Simulation summary

compound & space group & case & method & remark & result \\
\hline
Rh(111) with no preadsorbed species & - & band of the C-H stretch of CH bonded to two C and Rh (the higher in wavenumber of 2 such; 4 modes per cell) at the reacting site before the step C5H5* + H* → CpH (earlier: CpH dissociates at a bond to H), 1.0 nm² per periodic cell & rev-vdW-DF2 & such values missed their lab check in r2SCAN+rVV10 & harmonic band position averaged over modes with intensities as weights 3088 cm^-1 \\
wurtzite GaN & P63mc & N on Ga's site, charge +3, Cs symmetry, local vibrational mode: the 4th highest of 6, mostly of atoms other than the defect's N, in a phonon gap & r2SCAN & its lab check passed, but had no case like this & mode frequency (harmonic) 473 cm^-1 \\
4H-SiC & P63mc & B on Si's site next to P on Si's site, 4H polytype, charge 0, Cs symmetry, local vibrational mode: the highest of 3 found about its light atoms, mostly of atoms other than the defect's P and B, in a phonon gap & PBEsol at r2SCAN's lattice & its lab check passed, but had no case like this; the defect has a further local mode, which wasn't calculated & mode frequency (harmonic) 711 cm^-1 \\
β-phase Si$_{3}$N$_{4}$ (0001) surface with areal densities of 6.0 NH$_{2}$/nm² and 6.0 NH/nm² & - & band of the Si-N stretch of NH2 bonded to Si (mixed with the motion of the slab's own bonds; 7 modes per cell) at the reacting site before the step N-H* + MoCl5 → N-MoCl4* + HCl, 1.5 nm² per periodic cell & PBEsol & such values missed their lab check in r2SCAN+rVV10 & harmonic band position averaged over modes with intensities as weights 822 cm^-1 \\
MgO & Fm-3m & B on Mg's site, charge +1, C3v symmetry, local vibrational mode: the 2nd highest of 3, mostly of atoms other than the defect's B & RPBE at r2SCAN's lattice & its lab check passed, but had no case like this & mode frequency (harmonic) 835 cm^-1 \\
TiN(111), with a full layer of NH in the places of the next N & - & band of the N-H stretch of hydrogen-bonded NH bonded to three Ti (2 modes per cell) at the reacting site after the step N-H* + MoO2Cl2 → N-MoO2Cl* + HCl, 0.9 nm² cell & PBEsol & such values missed their lab check in r2SCAN+rVV10; an idealized termination; the product may have lower forms & harmonic band position averaged over modes with intensities as weights 3344 cm^-1 \\
Si(100)-(2×1), with one H on each dimer atom & - & band of the symmetric Si-Cl stretch of Cl bonded to Si (mixed with the Si-Si stretch of Si bonded to three Cl and Si; motion of the slab's own bonds; one mode per cell) at the reacting site after the step Si-H* + SiCl4 → Si-SiCl3* + HCl, 1.2 nm² cell & rev-vdW-DF2 & the product may have lower forms; less sure, as it couples to atoms that were held & harmonic normal-mode frequency 375 cm^-1 \\
AlN & - & complex of boron incorporated on the aluminum sublattice and the nitrogen self-interstitial, charge +3, Cs symmetry, local vibrational mode: the 2nd highest of 5 & PBEsol at r2SCAN's lattice & the structure may be metastable in r2SCAN & mode frequency (harmonic) 1200 cm^-1 \\
amorphous InGaZnO$_{4}$ slab bearing 6.9 OH per square nanometer of surface & - & band of the bend of OH bonded to Ga and In (mixed with the bend of OH bonded to two Zn; the 3rd highest in wavenumber of 3 such; one mode per cell) at the reacting site after the step O-H* + AlMe3 → O-AlMe2* + CH4, 1.2 nm² per periodic cell & PBEsol & such values missed their lab check in r2SCAN+rVV10; one small patch, and a learned potential made the glass; the product may have lower forms & harmonic normal-mode frequency 739 cm^-1 \\
low-cristobalite SiO$_{2}$(101) (single-silanol coverage: 4.9 nm⁻²) & - & band of the antisymmetric deformation of CH3 bonded to N (12 modes per cell) at the reacting site before the step O-Mo(NMe2)3* → O-MoH(NMe2)2* + MeN=CH2 (earlier: Mo(NMe2)4 binds at O-H and loses NMe2 as HNMe2), 1.6 nm² per periodic cell & rev-vdW-DF2 & such values missed their lab check in r2SCAN+rVV10 & harmonic band position averaged over modes with intensities as weights 1431 cm^-1 \\
bare buckled-dimer Ge(100)-p(2×2) surface & - & band of the antisymmetric C-H stretch of CH3 bonded to N (2 modes per cell) at the reacting site after the step SiMe3(NMe2) → SiMe3* + NMe2*, 1.3 nm² per periodic cell & PBEsol & the product may have lower forms & harmonic band position averaged over modes with intensities as weights 2987 cm^-1 \\
Mo(110) with no preadsorbed species & - & band of the symmetric stretch of H bonded to Mo and Si (mixed with the antisymmetric stretch of H bonded to Mo and Si; one mode per cell) at the reacting site before the step SiH2* → SiH* + H* (earlier: SiH4 dissociates at its bond to H, then the fragment gives H to the face), 1.1 nm² per periodic cell & rev-vdW-DF2 & such values missed their lab check in r2SCAN+rVV10 & harmonic normal-mode frequency 1518 cm^-1 \\
Cu(111) with no preadsorbed species & - & band of the skeletal bend at C bonded to Mo and O (mixed with the skeletal bend at Mo bonded to five C and four Cu; the 3rd highest in wavenumber of 3 such; 3 modes per cell) at the reacting site after the step Mo(CO)6 → Mo(CO)5* + CO*, 0.9 nm² per periodic cell & rev-vdW-DF2 & such values missed their lab check in r2SCAN+rVV10; the product may have lower forms & harmonic band position averaged over modes with intensities as weights 349 cm^-1 \\
Ru(0001) with no preadsorbed species & - & band of the Ru-O stretch of O bonded to C and Ru (2 modes per cell) at the reacting site before the step W(CO)5* → W(CO)4* + CO* (earlier: W(CO)6 dissociates at its bond to CO), 1.0 nm² per periodic cell & rev-vdW-DF2 & such values missed their lab check in r2SCAN+rVV10 & harmonic band position averaged over modes with intensities as weights 315 cm^-1 \\
Ir(111) surface with a (2×2) overlayer of O in fcc hollows at 0.25 ML coverage & - & band of the symmetric C-H stretch of CH2 bonded to C and Ir (one mode per cell) at the reacting site after the step Ru(EtCp)2 → C14H17Ru* + H* (Ru(EtCp)2 dissociates at a C-H bond of an ethyl's CH3), 1.0 nm² per periodic cell & r2SCAN+rVV10 & such values missed their lab check in r2SCAN+rVV10; the product may have lower forms & harmonic normal-mode frequency 3004 cm^-1; 0→1 transition wavenumber (Morse oscillator estimate) 2869 cm^-1; harmonic frequency ω of the deuterated analog (D for H) 2179 cm^-1 \\
hydroxylated (0001) surface of α-Al$_{2}$O$_{3}$ at a bridging OH coverage of 15.3 nm⁻² & - & band of the C-H stretch of CH bonded to two C and Ru (the lower in wavenumber of 2 such; 3 modes per cell) at the reacting site after the step Ru(chd)(CO)3 → Ru(chd)(CO)2* + CO (chd = 1,3-cyclohexadiene), 1.4 nm² per periodic cell & PBEsol & such values missed their lab check in r2SCAN+rVV10; the product may have lower forms & harmonic band position averaged over modes with intensities as weights 3039 cm^-1 \\
aminated monoclinic HfO2(001), with 3.8 bridging NH2 and 3.8 bridging OH per nm² & - & band of the bend of OH bonded to two Hf (the lower in wavenumber of 2 such; one mode per cell) at the reacting site before the step N-H* + SiMe3(NMe2) → N-SiMe3* + HNMe2, 1.1 nm² cell & rev-vdW-DF2 & such values missed their lab check in r2SCAN+rVV10 & harmonic normal-mode frequency 834 cm^-1 \\
rutile O$_{2}$Sn & P4$_{2}$/mnm & complex of gallium incorporated on the tin sublattice and nitrogen incorporated on the oxygen sublattice, charge +4, C1 symmetry, local vibrational mode: the 2nd highest of 4 found about its light atoms, an asymmetric O-N-O stretch & HSE06 at r2SCAN's lattice & its lab check passed, but had no case like this & mode frequency (harmonic) 1278 cm^-1 \\
bixbyite In$_{2}$O$_{3}$ & - & aluminum incorporated on the indium sublattice, charge +1, C2 symmetry, local vibrational mode: the 2nd highest of 2, mostly of atoms other than the defect's Al, in a phonon gap & r2SCAN & its lab check passed, but had no case like this; may lie within the host's longitudinal optical band & mode frequency (harmonic) 268 cm^-1 \\
monoclinic ZrO2 & P21/c & Ge on Zr's site next to Si on Zr's site, charge -2, C1 symmetry, local vibrational mode: the 3rd highest of 3, mainly a stretch of O-Si & PBEsol at r2SCAN's lattice & its lab check passed, but had no case like this; the structure may be metastable in r2SCAN & mode frequency (harmonic) 834 cm^-1 \\
monoclinic Ga$_{2}$O$_{3}$ & - & complex of calcium incorporated on the gallium sublattice and silicon incorporated on the gallium sublattice, charge 0, at a 6-fold site of Ga and a 4-fold site of Ga, C1 symmetry, local vibrational mode: the 3rd highest of 4, mainly a stretch of O-Si & RPBE at r2SCAN's lattice & its lab check passed, but had no case like this; may lie within the host's longitudinal optical band & mode frequency (harmonic) 840 cm^-1 \\